{"compound": "monoclinic ordered MgBr₀.₅I₁.₅", "space_group": "Pm, monoclinic", "method": "HSE06+D3", "minimum distance from Mg to its nearest neighbors [Å]": 2.705, "distance from Mg to its farthest first-shell neighbor [Å]": 2.911}
{"compound": "monoclinic ordered MgS₀.₆Se₀.₄", "space_group": "Cm, monoclinic", "method": "r2SCAN meta-GGA", "minimum distance from Mg to its nearest neighbors [Å]": 2.449, "distance from Mg to its farthest first-shell neighbor [Å]": 2.572}